With GAM, we obtain for tetragonal La2CdCu (P4/mmm, #123) (at the lattice parameters of La2AgCu) a density of states within about 0.2 eV of the Fermi level of 1.355 states/eV per atom, a mean Fermi velocity of 2.454 10⁵ m/s, a Drude plasma energy (mean over directions) of 3.391 eV, a Drude plasma energy (in the basal plane) of 3.428 eV, a Drude plasma energy (along c) of 3.316 eV and a resistivity times mean free path, ρλ (mean over directions) of 13.63 10⁻¹⁶ Ω m².
Calculations on trigonal Ni2CuAl3 (P-3m1, #164) (at the lattice parameters of Pd2CuAl3) with TM yield a density of states within about 0.2 eV of the Fermi level of 0.295 states/eV per atom.